Compound, System, Method, Remark, Electric quadrupole coupling constant C_Q of the O-17 nucleus [MHz]
low-density non-crystalline InGaZnO4 (mass density 4.75 g/cm³), "O atom (bonded to 2 Ga and 1 Zn; 2.99 Å from the defect) at an O vacancy holding one H (charge +1; as H on metal; the missing O was bonded to 1 Ga and 3 Zn; nearest metals Ga at 1.7 Å, Zn at 2.0 Å, Zn at 2.3 Å, Zn at 2.6 Å and Ga at 3.8 Å)", HSE06 on r2SCAN geometries, such values missed their lab check; a learned potential made the glass, 3.92